Simulation summary

Q: What does r2SCAN+rVV10 give for C10H11BrO3 (space group Cc)?
A: The bulk modulus is 13 GPa.